Calculated properties

orthorhombic TiHf2VO8 (Pmmm), on the lattice of TiHf2NbO8; DFT-LDA; average nearest-neighbour interatomic distance: 1.985 Å; average V-site bond length (6 nearest neighbors): 1.966 Å
Ni2Ge (P63/mmc), +3% uniaxial strain along [0001]; DFT (PBEsol); mean transverse strain ε_trans: -0.635 %
α-quartz SiO2 (P3_121); PET-MAD-S 1.6 (machine-learned potential); lowest optical phonon frequency at Γ (imaginary shown as negative): 125.7 cm^-1
InGa5PAs5 (Cm); PBE+D3(BJ); electron effective mass m*: 0.03 m₀